With DFT-PBEsol, we obtain for a nanosheet of hafnium vanadium sulfide HfVS$_4$ an average DOS within approximately ±0.2 eV of the Fermi level of 0.466 states/eV per atom, a spin polarization near the Fermi level of 77.30 % and a largest on-site spin moment of 0.976 Bohr magnetons.
With DFT-r2SCAN, we obtain for tetragonal indium arsenide InAs (P4/mmm, no. 123) a density of 6.674 g/cm^3, a mean NN distance of 2.850 Å, an a-axis lattice constant of 2.878 Å, a unit cell dimension c of 5.701 Å and a mean bond length between the As site and its 6 nearest neighbours of 2.869 Å. Experiment gives InAs (F-43m) a density of 5.67 g/cm³.
With PBE+D3(BJ), we obtain for matlockite-type BaClF (+2.4% biaxial strain in the (001) plane, other dimensions held) an E$_{strained}$ − E$_{unstrained}$ of 7.735 meV atom⁻¹ and an avg. in-plane stress (+ = tension) of 2.038 GPa.
With SevenNet-l3i5 (machine-learned potential), we obtain for tetragonal calcium bismuth niobium oxide Ca$_2$BiNbO$_6$ (I4/m, no. 87) (remark: without LO-TO splitting) a top zone-centre optical mode of 747 cm-1.
Calculations on orthorhombic tantalum niobium phosphide TaNbP$_2$ (Imm2, no. 44) with DFT-PBE (remark: without LO-TO splitting) yield a top zone-centre optical mode of 392 cm-1.
Calculations on FeB-type TiSi (Pnma) (+0.5% uniaxial strain along [010]) with PET-OMat-S (machine-learned potential) yield a lowest Γ-point phonon frequency excluding acoustic modes (imaginary reported as negative) of 168.0 cm-1.
Calculations on orthorhombic GeN$_2$Zn (Pna2$_1$, no. 33) (+1% biaxial strain in the (001) plane, other dimensions held) with PBE0@PBE yield a calculated electronic band gap of 3.50 eV. In the lab, unstrained GeN2Zn (Pna21) shows a band gap of 3.3 eV (approximate value).
Calculations on marcasite-type As$_2$Ni (+3.6% uniaxial strain along [010], other dimensions held) with PET-OMat-S (machine-learned potential) (remark: without LO-TO splitting) yield a top zone-centre optical mode of 258 cm-1.
With DFT-PBEsol, we obtain for rutile O$_2$Sn (-1% uniaxial strain along [001]) an E$_{strained}$ − E$_{unstrained}$ of 1.211 meV atom⁻¹ and a σ$_{uniaxial}$ (tensile > 0) of -3.065 GPa.
Calculations on monoclinic N$_2$OSiTi (Cc, no. 9) (at 8 GPa) with DFT-r2SCAN yield an a-axis lattice constant of 9.310 Å, a unit-cell edge length b of 5.515 Å, a unit cell dimension c of 4.885 Å, a density of 3.177 g/cm^3, a mean NN distance of 1.694 Å and a minimum first-shell distance around O of 1.619 Å.
Calculations on rhombohedral CSiTaV (R3m, no. 160) (+2.25% biaxial strain in the (0001) plane) with DFT-PBE yield a cell volume per atom of 13.3 Å³/atom.
With SCAN, we obtain for bcc Ta (at 1.5 GPa) an average DOS within approximately ±0.2 eV of the Fermi level of 1.282 states/eV per atom and an avg. Fermi velocity v$_F$ of 6.319 10⁵ m/s.
Calculations on tetragonal RhNi$_3$Al$_4$ intermetallic (P4/mmm, no. 123) with SevenNet-0 (machine-learned potential) (remark: without LO-TO splitting) yield a top zone-centre optical mode of 335 cm-1.
Calculations on KRbVF6 (F-43m) with DFT-PBEsol yield a density of 2.637 g/cm^3, a mean NN distance of 2.089 Å, an a-axis lattice constant of 9.000 Å and a mean bond length between the Rb site and its 6 nearest neighbours of 2.652 Å.
With PBE+D3(BJ), we obtain for monoclinic bismuth vanadium sulfide BiVS$_4$ (P2/m, no. 10) (+1.5% uniaxial strain along [010]) a net spin moment of 0.03 μB/atom.
Calculations on trigonal HfSSe$_3$Sn (P3m1, no. 156) with SevenNet-l3i5+D3(BJ) (machine-learned potential) yield an elastic stiffness constant C$_{44}$ of 10.20 GPa and a Hill-averaged Poisson ratio of 0.280.
With SevenNet-0 (machine-learned potential), we obtain for Li2IrReO6 (R3) (-1% biaxial strain in the (0001) plane) an E$_{strained}$ − E$_{unstrained}$ of 1.134 meV atom⁻¹ and an avg. in-plane stress (+ = tension) of -1.814 GPa.
Calculations on Ni2In-type Mn$_2$Sn (+1% uniaxial strain along [1-100]) with DFT-PBE yield an average DOS within approximately ±0.2 eV of the Fermi level of 0.626 states/eV per atom, a largest on-site spin moment of 3.034 Bohr magnetons, an E$_{strained}$ − E$_{unstrained}$ of 0.569 meV atom⁻¹ and a σ$_{uniaxial}$ (tensile > 0) of 1.170 GPa.
With SevenNet-l3i5 (machine-learned potential), we obtain for orthorhombic strontium copper oxide SrCu$_2$O$_3$ (Cmmm, no. 65) (-3% biaxial strain in the (001) plane) a cell volume per atom of 13.1 Å³/atom.
With DFT-PBE, we obtain for monoclinic tantalum vanadium oxide TaVO$_5$ (Pm, no. 6) a formation energy of -2.49 eV per atom.
Calculations on orthorhombic AsIn$_2$P (Ima2, no. 46) with DFT-r2SCAN yield a density of 5.143 g/cm^3, a mean NN distance of 2.582 Å, an a-axis lattice constant of 8.493 Å, a unit-cell edge length b of 8.496 Å and a unit cell dimension c of 12.01 Å.
With DFT-PBE, we obtain for orthorhombic mercury palladium oxide HgPdO$_2$ (Pmna, no. 53) a formation energy of -0.37 eV per atom.
With DFT-r2SCAN, we obtain for tetragonal zirconium hafnium oxide ZrHfO$_4$ (P$\bar{4}$m2, no. 115) (at 3 GPa) a cell volume per atom of 10.9 Å³/atom.
With DFT-PBEsol, we obtain for a nanosheet of strontium tin oxide SrSn$_3$O$_4$ (remark: doubtful) an IP of 3.27 eV.